formula & symmetry & functional & formation energy [eV per atom] \\
\hline
MoNi intermetallic & Pmma & PBEsol & -0.04 \\